Simulation summary

compound, space group, system, method, net unpaired spin on all carbon atoms combined [electrons], net unpaired spin on all nitrogen atoms combined [electrons], net unpaired spin on all silicon atoms combined [electrons]
3C-SiC, F-43m, "N on C's site next to a vacancy of Si, 3C polytype, charge -1, spin 1, about C3v symmetry", r2SCAN on HSE06 geometries, 1.93, 0.00, 0.07